With DFT (PBE), we obtain for a sheet of Al5Ga3Te4Se4 (remark: doubtful: it includes the strain energy of another functional's geometry) a mixing enthalpy ΔH_mix with respect to Ga2TeSe and Al2TeSe in the same 2D structure of -17.80 meV atom⁻¹.
With DFT (PBE), we obtain for a two-dimensional (2D) nanosheet of Al1 Ga7 Se4 Te4 (remark: doubtful: it includes the strain energy of another functional's geometry) a mixing enthalpy ΔH_mix with respect to Ga2TeSe and Al2TeSe in the same 2D structure of -9.580 meV atom⁻¹.